{"formula": "wurtzite GaN", "sg": "P63mc", "case": "Sn on Ga's site next to a vacancy of Ga, charge -1, spin 1/2, about C1 symmetry, nucleus: Ga with 4 N at 1.92 to 1.96 Å, 1.92 Å from the atom with the most spin, the lower in isotropic coupling's size of 2 such", "xc": "PBEsol on HSE06 geometries", "remark": "the isotropic part lacks core polarization", "isotropic hyperfine parameter a(⁶⁹Ga) [MHz]": -78.7, "⁶⁹Ga anisotropic hyperfine parameter b (A∥ = a + 2b) [MHz]": 1.27}